## HfZrTiPd4P4 in Pm
r²SCAN results
CIELAB lightness L*: 76
CIELAB a* (+ red, − green): 2
CIE b*: 4
C* (CIELAB color): 4

## Y3CuAu3 in Imm2
r²SCAN results
CIELAB lightness L*: 85
CIELAB a* (+ red, − green): -8
CIE b*: 20
C* (CIELAB color): 21

## Yb3GaC in Pm-3m
r²SCAN results
CIELAB lightness L*: 67
CIELAB a* (+ red, − green): 3
CIE b*: 0.00
C* (CIELAB color): 3

## LaCoB in P4/nmm
r2SCAN+rVV10 results
CIELAB lightness L*: 76
CIELAB a* (+ red, − green): -6
CIE b*: 8
C* (CIELAB color): 10

## LaMgZn2Al in I-4m2
r²SCAN results
CIELAB lightness L*: 81
CIELAB a* (+ red, − green): -1
CIE b*: 0.00
C* (CIELAB color): 1

## BaSr2In6 in P6/mmm
r²SCAN results
CIELAB lightness L*: 71
CIELAB a* (+ red, − green): 9
CIE b*: -6
C* (CIELAB color): 11

## FeNiPd in I4mm
r²SCAN results
CIELAB lightness L*: 84
CIELAB a* (+ red, − green): 0.00
CIE b*: 2
C* (CIELAB color): 2

## Hf3CBi2 in Immm
r2SCAN+rVV10 results
CIELAB lightness L*: 74
CIELAB a* (+ red, − green): -2
CIE b*: -2
C* (CIELAB color): 3

## Mg5RhIr2 in Pbam
r²SCAN results
CIELAB lightness L*: 82
CIELAB a* (+ red, − green): -1
CIE b*: 7
C* (CIELAB color): 7

## ScPd5Ga in P4/mmm
r²SCAN results
CIELAB lightness L*: 80
CIELAB a* (+ red, − green): -2
CIE b*: -3
C* (CIELAB color): 3

## Zr2FeAg in P4/mmm
r²SCAN results
CIELAB lightness L*: 76
CIELAB a* (+ red, − green): -2
CIE b*: 4
C* (CIELAB color): 4

## Cu3Ir3S8 in R-3m
r²SCAN results
CIELAB lightness L*: 63
CIELAB a* (+ red, − green): -1
CIE b*: -2
C* (CIELAB color): 2